First-principles data

WMnFeAl (F-43m, cubic) was studied in MACE-MPA-0 (machine-learned potential), where its bulk modulus equals 218 GPa. Cu2In3Sn (Cmmm, orthorhombic) was studied in PET-OMAD-S (machine-learned potential) (remark: without LO-TO splitting), where its highest zone-center phonon frequency equals 161 cm-1. TaCo2Ni (I-4m2, tetragonal) (+1.5% shear strain between [100] and [001]) was studied in PBEsol+DMFT, where its largest lasting moment of a d shell in the paramagnet equals 0.512 μB, its largest instantaneous moment of a d shell equals 1.493 μB and its mass enhancement of the quasiparticles equals 1.747. Within r²SCAN+SOC, Hf3Ta4TiSi4 (Amm2) (+1% biaxial strain in the (001) plane) is found to have a density of states within about 0.4 eV of the Fermi level of 0.511 states/eV per atom.